Computed values

## Ti2Se3 (space group R-3c, #167), +1% biaxial strain parallel to (0001), zero out-of-plane strain
PBEsol results
lowest zone-center optical phonon frequency (negative if imaginary): 84.87 cm⁻¹

## NbV2B6 (space group P6/mmm, #191)
rev-vdW-DF2 results
DOS within ~0.2 eV of EF: 0.428 states/eV per atom